Simulation summary

[DFT (r2SCAN)] MgZrIn6 (P4/mmm): absorption of a small sphere in water (400 to 700 nm) = 9.8 μm²/μm³, absorption of a small sphere in water (700 to 1350 nm) = 2.7 μm²/μm³
[DFT (r2SCAN)] Ta5Nb4Mo (P4/mmm): absorption of a small sphere in water (400 to 700 nm) = 15 μm²/μm³, absorption of a small sphere in water (700 to 1350 nm) = 4.9 μm²/μm³
[DFT (r2SCAN)] LaCu4Au8 (I4/mmm): absorption of a small sphere in water (400 to 700 nm) = 22 μm²/μm³, absorption of a small sphere in water (700 to 1350 nm) = 3.2 μm²/μm³
[DFT (r2SCAN)] Zr5GaSb2 (I4/mcm): absorption of a small sphere in water (400 to 700 nm) = 17 μm²/μm³, absorption of a small sphere in water (700 to 1350 nm) = 6.3 μm²/μm³